cyclo[CH(O)CHCHCHCHCH](ads) + O(ads) → cyclo[CCHCH(O)CHCHCH](ads) + OH(ads) on Ru(10-15) by rev-vdW-DF2 (remark: not checked against measurements) => reaction energy with each species adsorbed separately 0.42 eV
amorphous oxide of In and Zn in the atomic ratio 1:1, O atom (bonded to 2 In and 1 Zn; 3.76 Å from the defect) at interstitial H (charge +1; as a hydroxyl; nearest metals In at 2.3 Å, Zn at 2.5 Å, In at 2.6 Å, In at 2.6 Å and In at 2.9 Å) by HSE06 on r²SCAN geometries (remark: such values missed their lab check; a learned potential made the glass; the sign means little, as η is near 1) => nuclear quadrupole coupling constant C_Q of ¹⁷O 4.04 MHz
Cu in place of one Co atom 3.0 Å below the Co/Si-terminated CoSi(100) surface by rev-vdW-DF2 (remark: this method missed its lab check on pure metals) => segregation energy relative to the equivalent site 4.3 Å below the surface (negative if this site is favored) -0.14 eV
InGaZnO₄ with an amorphous structure, O atom (neighbours Ga at 1.97 Å (which has 5 O), Zn at 2.11 Å (5 O), In at 2.16 Å (5 O), In at 2.33 Å (4 O); 3.54 Å from the defect) at an O vacancy (charge 0; the missing O was bonded to 2 In, 1 Ga and 1 Zn; nearest metals In at 1.9 Å, Zn at 2.0 Å, Ga at 2.0 Å, In at 2.1 Å and Zn at 3.3 Å), 1 eV broadening, energy scale calibrated to ZnO's measured peak by r²SCAN with half a core hole (remark: not checked against measurements; a learned potential made the glass) => O K-edge absorption intensity at the top of peak 1 of 3 (as a cross section) 1.30 Mb, O K-edge XAS peak cross-section (peak 2 of 3) 0.57 Mb, O K-edge XANES intensity at the top of peak 3 of 3 (as a cross section) 0.51 Mb
aqueous cleavage of the Si-N bond of Si(OH)3-NH2 (a cluster model of silicon nitride) by NH2OH (by its O), 3 further explicit waters, etchant at 1 mol/L, associative path by ωB97M-V/SMD//B3LYP-D4 (remark: this method missed its lab check) => electronic energy of the product complex relative to the isolated reactants -79.3 kJ mol⁻¹
α-Al₂O₃ (surface orientation (0001), no adsorbates), ordered monolayer of the phosphonic acid C12H11O3P (R-PO(OH)2 → RPO3H* + H*, R = biphenyl-4-yl, H* on a surface anion) by rev-vdW-DF2 (remark: not checked against measurements; a small difference, which magnifies errors; at one density or more, protons moved, so the layer isn't quite the equation's product; at one density or more, includes a rearrangement of the surface) => differential reaction energy per molecule from 2.56 to 3.41 molecules/nm² (negative = favorable) -2.1 eV, differential reaction energy per molecule from 3.41 to 5.11 molecules/nm² (negative = favorable) -3.8 eV
the aqueous cleavage of the Si-N bond of Si(NHSiH3)(NH2)2-NH2 (a cluster model of silicon nitride) by F⁻, 3 further explicit waters, etchant at 1 mol/L, associative path by r²SCAN-D4/SMD//B3LYP-D4 (remark: this method missed its lab check; the change with temperature is unreliable; ωB97M-V's Si-N barriers are far below those from measured etch rates) => base-10 logarithm of the per-bond Eyring rate in s⁻¹ at 80 °C and an etchant concentration of 1 mol L⁻¹ 1.8
an extra Na atom in borophosphosilicate glass with three B and two P to 14 Si, Fermi level at mid-gap by r2SCAN meta-GGA (remark: not checked against measurements; the glass is a bond-switching model) => lowest-energy charge state 1 e
electron-impact ion-pair formation of Ga⁺ and O⁻ from gas-phase GaO by CCSD(T)//ωB97X-D3(BJ) (remark: not checked against measurements) => thermochemical reaction threshold ΔE(0 K) 8.72 eV
amorphous In-Ga oxide (In:Ga = 1:2), In atom (bonded to 6 O; 3.80 Å from the defect) at an O vacancy (charge +2; the missing O was bonded to 1 In and 2 Ga; nearest metals Ga at 1.7 Å, Ga at 1.9 Å, In at 2.2 Å, In at 3.2 Å and Ga at 3.5 Å) by LAK on r²SCAN geometries (remark: such values missed their lab check, which had only other elements; a learned potential made the glass; the sign means little, as η is near 1) => ¹¹⁵In nuclear quadrupole coupling constant (C_Q) 170 MHz
rutile titanium dioxide (space group No. 136), Sn dopant on a Ti site (Sn_Ti) by HSE06 hybrid DFT (remark: not converged with the cell's size; a charge may not be stable; the host's gap is unsure) => (2+/+) CTL above the VBM 0.06 eV, (2+/+) CTL below the CBM 3.35 eV, (+/0) CTL above the VBM 0.16 eV, (+/0) CTL below the CBM 3.24 eV
amorphous indium gallium zinc oxide with an atomic ratio of In:Ga:Zn = 2:1:1, O atom (neighbours Ga at 1.98 Å (which has 5 O), Ga at 2.04 Å (5 O), Zn at 2.11 Å (4 O), In at 2.15 Å (5 O); 2.53 Å from the defect) at an O vacancy holding one H (charge +1; as H on metal; the missing O was bonded to 1 In, 1 Ga and 1 Zn; nearest metals Zn at 1.7 Å, In at 2.1 Å, Ga at 2.5 Å, Ga at 3.0 Å and Zn at 3.6 Å) by LAK on r²SCAN geometries (remark: such values missed their lab check; a learned potential made the glass; includes a lasting rearrangement of the glass) => nuclear quadrupole coupling constant C_Q of ¹⁷O 3.34 MHz, electric-field-gradient (EFG) asymmetry η 0.54